According to r2SCAN+rVV10, Gd$_2$GeCl$_2$ (space group No. 164) has a zz component of the Gd electric-field-gradient tensor in its principal axis system of 4.52 ×10²¹ V/m², a (V$_{xx}$ − V$_{yy}$)/V$_{zz}$ at the Gd site of 0.05, a Gd NQCC (absolute value) of 139 MHz, a highest nuclear quadrupole resonance frequency of gadolinium of 69.4 MHz, a zz component of the Ge electric-field-gradient tensor in its principal axis system of -1.07 ×10²¹ V/m² and a (V$_{xx}$ − V$_{yy}$)/V$_{zz}$ at the Ge site of 0.13.

At the r2SCAN+U level, Li$_3$MnAl$_2$O$_6$ (space group No. 2) shows a zz component of the Mn electric-field-gradient tensor in its principal axis system of 6.28 ×10²¹ V/m², a (V$_{xx}$ − V$_{yy}$)/V$_{zz}$ at the Mn site of 0.24, a Mn NQCC (absolute value) of 50.1 MHz and a highest nuclear quadrupole resonance frequency of manganese of 14.9 MHz.

At the r2SCAN+rVV10 level, β-gold monoselenide shows a zz component of the Se electric-field-gradient tensor in its principal axis system of -13.6 ×10²¹ V/m² and a (V$_{xx}$ − V$_{yy}$)/V$_{zz}$ at the Se site of 0.07.

At the r2SCAN+U level, Ag2Co2F7 (space group I41/amd) shows a zz component of the Ag electric-field-gradient tensor in its principal axis system of -2.33 ×10²¹ V/m², a (V$_{xx}$ − V$_{yy}$)/V$_{zz}$ at the Ag site of 0.66, a zz component of the Co electric-field-gradient tensor in its principal axis system of 10.6 ×10²¹ V/m², a (V$_{xx}$ − V$_{yy}$)/V$_{zz}$ at the Co site of 0.54, a Co NQCC (absolute value) of 107 MHz and a highest nuclear quadrupole resonance frequency of cobalt of 22.3 MHz.

According to r²SCAN, iron thiosilicate (Fe$_2$SiS$_4$) (space group No. 62) has a zz component of the Si electric-field-gradient tensor in its principal axis system of -0.44 ×10²¹ V/m² and a (V$_{xx}$ − V$_{yy}$)/V$_{zz}$ at the Si site of 0.28.

According to r²SCAN, CaRhIn$_2$ (space group No. 63) has a zz component of the Ca electric-field-gradient tensor in its principal axis system of -2.88 ×10²¹ V/m², a (V$_{xx}$ − V$_{yy}$)/V$_{zz}$ at the Ca site of 0.94, a Ca NQCC (absolute value) of 2.85 MHz, a highest nuclear quadrupole resonance frequency of calcium of 0.551 MHz, a zz component of the Rh electric-field-gradient tensor in its principal axis system of 4.40 ×10²¹ V/m² and a (V$_{xx}$ − V$_{yy}$)/V$_{zz}$ at the Rh site of 0.16.

At the r²SCAN level, La2Cu4InGa3 (space group P-4m2) shows a zz component of the La electric-field-gradient tensor in its principal axis system of 5.84 ×10²¹ V/m², a (V$_{xx}$ − V$_{yy}$)/V$_{zz}$ at the La site of 0.16, a La NQCC (absolute value) of 29.1 MHz, a highest nuclear quadrupole resonance frequency of lanthanum of 6.22 MHz, a zz component of the In electric-field-gradient tensor in its principal axis system of -8.87 ×10²¹ V/m² and a (V$_{xx}$ − V$_{yy}$)/V$_{zz}$ at the In site of 0.00.

According to r2SCAN+rVV10, LaY$_4$Te$_5$ (space group No. 71) has a zz component of the La electric-field-gradient tensor in its principal axis system of -5.01 ×10²¹ V/m², a (V$_{xx}$ − V$_{yy}$)/V$_{zz}$ at the La site of 0.11, a La NQCC (absolute value) of 24.9 MHz and a highest nuclear quadrupole resonance frequency of lanthanum of 5.34 MHz.